Calculations on TiRh2Fe (C2/m) with PBEsol yield a longitudinal speed of sound in a polycrystal of 5.836 km/s, a transverse speed of sound in a polycrystal of 3.151 km/s and an elastic Debye temperature of 443.0 K. With HSE06, we obtain for N(O) (site 2 of 2) in monoclinic Ca5CoO6 (C2/m, No. 12) (on 1 of 18 sublattice sites) a calculated widest gap near the Fermi level of 3.160 eV, a calculated gap between filled and empty levels of 3.160 eV, a net spin moment of the cell of 10 μB and a largest spin moment on one atom of 2.759 μB. Calculations on orthorhombic Cd2ZnS2Te (Imm2, No. 44) with PET-MAD-S 1.6 (machine-learned potential) yield a formation energy of -0.7 eV per atom. Calculations on neutral V(Hf) (next to 6 C) in trigonal Hf3Zr3C4N2 (P-3m1, No. 164) (36-site supercell) with r2SCAN yield a density of states within about 0.4 eV of the Fermi level of 0.158 states/eV per atom.